Calculations on Sr2PtAl (R3m) (+1.2% biaxial strain in the (0001) plane) with PBEsol yield a volume of 33.2 Å^3/atom.
Calculations on Sn2GeSi (R-3m) ((11-20)-plane biaxial strain: +1.2%) with PBEsol yield a volume of 28.2 Å^3/atom.